Simulation summary

Within HISS, V_O with NH added, near the amorphous Al₂O₃/amorphous InGaZn₄O₇ interface (0.2 Å into the a-Al₂O₃ from interface 1) (remark: one site in one model; one charge is only metastable; the passivant doesn't stay bonded at the defect; the same calculation in HSE06 missed its lab check) is found to have a (0/-1) charge transition level above the a-InGaZn₄O₇ VBM of 6.08 eV.